First-principles data

r2SCAN run on Zr₃ZnO (110) in Cmcm, 9.7 Å film finished: surface energy = 1.9 J/m²